Computed values

Calculations on monoclinic NbW3Co3NiGe4 (Pm, No. 6) with DFT-r2SCAN yield a theoretical electronic band gap of 0.00 eV.

Calculations on the (111) surface of CuSn2 (Fm-3m) (18.5 Å film) with DFT-HSE06 yield a theoretical electronic band gap of 0.00 eV.

With DFT-r2SCAN, we obtain for an orthorhombic MnBiSe2Br(001) slab (Pnma, No. 62) (t_film = 12.7 Å) (remark: not the ground state) a theoretical electronic band gap of 0.57 eV.

Calculations on Hf6CO2 (P-31m) with LAK yield a theoretical electronic band gap of 0.00 eV.

Calculations on monoclinic ZnInPS (Cm, No. 8) with WC yield a theoretical electronic band gap of 0.90 eV.

With DFT-r2SCAN, we obtain for monoclinic Mn3FeCo10 (Pm, No. 6) (remark: doubtful) a theoretical electronic band gap of 0.00 eV.

Calculations on a thin film exposing the (001) face of TiCo (approximately 8 Å thick, with Ir on the outermost Co sites) with DFT-HSE06 yield a theoretical electronic band gap of 0.00 eV.

With rev-vdW-DF2, we obtain for an orthorhombic HfSb2(010) slab (Pnnm, No. 58) (t_film = 11.2 Å) a theoretical electronic band gap of 0.00 eV.